Computed values

[r2SCAN on r2SCAN+rVV10 geometries] amorphous HfO2 with 6.7 F per nm², Cl atom (bonded to Ta; one of 3 alike) of intact adsorbed TaCl5, coverage 0.84 per nm² (remark: one small patch, and a learned potential made the glass; the surface is metastable, as it has a lower form): Q_Bader of Cl (ground state) = -0.43 e, Bader atomic charge q(Cl) in the core-hole final state, hole charge counted = 0.14 e, Bader electrons gained by the adsorbate upon core-hole creation (overestimates the charge transfer) = 0.14, highest minus lowest initial-state Cl 2p3/2 core-level shift (CLS) among like atoms = 0.26 eV
[r2SCAN on r2SCAN+rVV10 geometries] bare Rh(111) slab, Cl atom (in Cl3MoO; bonded to Mo, and to 2 Rh of the surface) of the adsorbed product of the step MoOCl4 → MoOCl3* + Cl*, coverage 1.01 per nm² (remark: the product may have lower forms): Q_Bader of Cl (ground state) = -0.47 e, Bader atomic charge q(Cl) in the core-hole final state, hole charge counted = -0.03 e, Bader electrons gained by the adsorbate upon core-hole creation (overestimates the charge transfer) = 0.69
[r2SCAN on r2SCAN+rVV10 geometries] hydroxylated α-Al₂O₃(0001) (15.3 bridging OH/nm²), Cl atom (bonded to W; accepting 2 H bonds from O; one of 3 alike) of intact adsorbed WOCl4, coverage 0.73 per nm² (remark: a bond of the surface opens; less sure, as electrons probably drifted into a level that the hole pulls down): Bader atomic charge q(Cl) in the core-hole final state, hole charge counted = 0.08 e, Bader electrons gained by the adsorbate upon core-hole creation (overestimates the charge transfer) = 0.19
[r2SCAN on r2SCAN+rVV10 geometries] hydroxylated (0001) slab of hexagonal La₂O₃ (OH coverage: 10.0 nm⁻²), Cl atom (bonded to 2 La of the surface; accepting 2 H bonds from O) of reacted HCl (split into Cl (on La) and H (on O)), coverage 0.83 per nm² (remark: one of several forms of this termination; the surface is metastable, as it has a lower form; other products may be lower): Q_Bader of Cl (ground state) = -0.80 e
[r2SCAN on r2SCAN+rVV10 geometries] α-cristobalite SiO2(101) with 4.9 single silanols per nm², Cl atom (in Cl2H2NV; bonded to V; one of 2 alike) of the adsorbed product of the step O-VCl3* + NH3 → O-VCl2(NH2)* + HCl (earlier: VCl4 binds at O-H and loses Cl as HCl), coverage 0.61 per nm² (remark: the product may have lower forms): Q_Bader of Cl (ground state) = -0.51 e, Bader atomic charge q(Cl) in the core-hole final state, hole charge counted = 0.12 e, Bader electrons gained by the adsorbate upon core-hole creation (overestimates the charge transfer) = 0.18, highest minus lowest initial-state Cl 2p3/2 core-level shift (CLS) among like atoms = 0.20 eV
[r2SCAN on r2SCAN+rVV10 geometries] bare Ta(110) slab, Cl atom (bonded to 3 Ta of the surface; one of 2 alike) of reacted Cl2 (split into 2 × Cl (on Ta)), coverage 0.81 per nm² (remark: other products may be lower): Q_Bader of Cl (ground state) = -0.72 e, Bader atomic charge q(Cl) in the core-hole final state, hole charge counted = -0.17 e, Bader electrons gained by the adsorbate upon core-hole creation (overestimates the charge transfer) = 0.46
[r2SCAN on r2SCAN+rVV10 geometries] (111) surface of TiN with a full NH overlayer where the next nitrogen layer would lie, Cl atom (in Cl3Zr; bonded to Zr; accepting an H bond from N; one of 3 alike) of the adsorbed product of the step N-H* + ZrCl4 → N-ZrCl3* + HCl, coverage 1.08 per nm² (remark: an idealized termination; the product may have lower forms): Q_Bader of Cl (ground state) = -0.66 e, Bader atomic charge q(Cl) in the core-hole final state, hole charge counted = 0.02 e, Bader electrons gained by the adsorbate upon core-hole creation (overestimates the charge transfer) = 0.49, highest minus lowest initial-state Cl 2p3/2 core-level shift (CLS) among like atoms = 0.31 eV